Computed values

Q: What does PET-OMat-S+D3(BJ) (machine-learned potential) give for a sheet of Na2PtI6 (R-3) (2 layers)?
A: The energy of cleavage is 0.29 J/m2.